{"formula": "reaction RuCp2* + O* → Ru(cyclo[CCHCHCHCH])(Cp)* + OH* on Ru(10-15)", "xc": "harmonic transition-state theory on optB88-vdW//rev-vdW-DF2", "remark": "the same calculation in rev-vdW-DF2 missed its lab check on barriers", "log10(k_rev/s⁻¹) at 300 °C, per site at unit coverages": -2.2}
{"formula": "reaction MoO2(acac)2* + O* → MoO2(CH3C(O)CC(CH3)O)(acac)* + OH* on Mo(110)", "case": "acac: acetylacetonate", "xc": "harmonic transition-state theory on RPBE//rev-vdW-DF2", "remark": "close to its periodic image, so may depend on the cell's size", "log10(k_rev/s⁻¹) at 300 °C, per site at unit coverages": 13.1}